compound	method	remark	energy per atom to add monolayer 1 from the unstrained bulk metal (negative if it wets) [eV]	energy per atom to add monolayer 2 from the unstrained bulk metal [eV]	energy per atom to add monolayer 3 from the unstrained bulk metal [eV]	change in surface energy from the first monolayer, against the bulk metal [J/m²]	binding energy per atom of the first monolayer against free atoms (positive if bound) [eV]	energy per atom to bury the first monolayer under the substrate's top layer [eV]
fully strained (unrelaxed in-plane) epitaxial Fe layer on V(110)	PBEsol	the same calculation in r2SCAN+rVV10 missed its lab check on wetting	-0.11	0.07	0.11	-0.27	5.76	0.00